Simulation summary

Q: What does DFT-r2SCAN give for orthorhombic MgCu2Al5 (space group Immm)?
A: The magnitude of the Cu quadrupole coupling constant is 9.81 MHz and the position of the highest-frequency peak in the copper NQR spectrum is 5.58 MHz.

Task: estimate the r²SCAN+rVV10 result for triclinic C16H18N4Na2O12V2 (space group P-1).
Answer: magnitude of the V quadrupole coupling constant 5.41 MHz and position of the highest-frequency peak in the vanadium NQR spectrum 1.05 MHz